DFT results

Crystal & Space group & System & Functional & Remark & Result \\
\hline
PdZn$_{3}$ & I4/mmm & neutral vacant zinc site (site 1 of 2), 36-atom cell, Zn-rich & PBEsol & - & energy of formation 1.1 eV \\
AlZnZr$_{2}$ & - & (010)-oriented film, about 8 Å thick (on the ordered crystal's own axes), with Mg for the outermost Al & HSE06 & - & N(E) within ~0.2 eV of E$_{F}$ 0.746 states/eV per atom \\
Al4AsPSb2 & P2/m & - & r²SCAN & - & calculated E$_{g}$ 0.0 eV \\
HfV3Ga2N2 & P3m1 & neutral Ga vacancy (next to 6 Ga, 3 Hf and 3 V), 32-atom cell & PBEsol & - & N(E) within ~0.4 eV of E$_{F}$ 0.736 states/eV per atom \\
O$_{2}$SYb$_{2}$ & P$\bar{3}$m1 & neutral vacant ytterbium site, 30-atom cell & r²SCAN & doubtful & N(E) within ~0.4 eV of E$_{F}$ 3.210 states/eV per atom \\
Ge$_{3}$Se$_{5}$Sn$_{3}$Te & P3m1 & neutral vacant tin site (site 1 of 3), 36-atom cell, from the pure elements & HSE06 & doubtful: it includes the strain energy of another functional's geometry & energy of formation 0.2 eV \\
VPt3S3Se5 & Cm & sheet, 1 layer & rVV10 & doubtful & ionisation energy 5.4 eV \\
In6AlSb7 & Cm & Ge substituting for In (site 4 of 6), 1 in 18 & r²SCAN & - & cell length a 7.959 angstrom; b-axis length 4.587 angstrom; c-axis lattice parameter 26.42 angstrom; average distance from the impurity site to the 4 nearest atoms 2.739 angstrom; change in average atomic volume -0.172 % \\